Q: What does WC give for PdSn4(1 1 0) surface (space group Ccce, no. 68) (d_slab = 8.4 Å) (remark: doubtful: it includes the strain energy of another functional's geometry)?
A: The surface energy is 0.7 J/m2.

Task: estimate the EAM (force field) result for TiCo(1 1 0) surface (space group Pm-3m, no. 221) (d_slab = 6.2 Å).
Answer: surface energy 1.7 J/m2

Q: What does DFT-PBEsol give for VW2Si6(0 0 1) surface (space group Immm, no. 71) (d_slab = 9.5 Å)?
A: The surface energy is 3.0 J/m2.

Q: What does DFT-PBEsol give for lithium osmate(11-20) surface (space group R-3c, no. 167) (d_slab = 10.2 Å)?
A: The surface energy is 1.4 J/m2.

Q: What does MACE-MPA-0 (machine-learned potential) give for half-Heusler LuPtBi(1 1 0) surface (space group F-43m, no. 216) (d_slab = 9.4 Å)?
A: The surface energy is 0.9 J/m2.

Task: estimate the EAM (force field) result for CoCuAl2(0 1 0) surface (space group Cmmm, no. 65) (d_slab = 9.8 Å).
Answer: surface energy 1.3 J/m2

Q: What does DFT-PBE give for the (10-10) surface of MgGeN2 (space group R-3m) (5.1 Å film) (remark: doubtful: it includes the strain energy of another functional's geometry)?
A: The surface energy is 1.6 J/m2.

Task: estimate the r²SCAN+rVV10 result for the (1 0 0) face of khatyrkite (Al2Cu) (d_slab = 12.0 Å) (remark: doubtful: it includes the strain energy of another functional's geometry).
Answer: surface energy 1.7 J/m2

Task: estimate the DFT-PBEsol result for the (11-20) surface of Pb2SSe (space group R-3m) (8.5 Å film).
Answer: surface energy 0.3 J/m2

Q: What does PET-OMat-S (machine-learned potential) give for VNbC2(11-20) surface (space group P-6m2, no. 187) (d_slab = 7.6 Å)?
A: The surface energy is 2.8 J/m2.

Task: estimate the DFT-PBEsol result for Zr2TaC3(0 0 1) surface (space group I4/mmm, no. 139) (d_slab = 13.8 Å).
Answer: surface energy 1.7 J/m2

Q: What does DFT-PBEsol give for wurtzite magnesium selenide(10-10) surface (d_slab = 3.7 Å)?
A: The surface energy is 0.4 J/m2.

Q: What does revPBE give for AuCu2Al(1 1 0) surface (space group Pmmm, no. 47) (d_slab = 4.4 Å) (remark: doubtful: it includes the strain energy of another functional's geometry)?
A: The surface energy is 0.7 J/m2.

Task: estimate the DFT-PBEsol result for TlSbSn2O6(0 1 0) surface (space group Amm2, no. 38) (d_slab = 5.8 Å).
Answer: surface energy 0.5 J/m2

Task: estimate the DFT (r2SCAN) result for wurtzite cadmium selenide(10-10) surface (d_slab = 15.2 Å) (remark: doubtful: it includes the strain energy of another functional's geometry).
Answer: surface energy 0.3 J/m2

Q: What does PET-OMat-S (machine-learned potential) give for A-cerium(III) oxide(0001) surface (d_slab = 17.8 Å)?
A: The surface energy is 0.6 J/m2.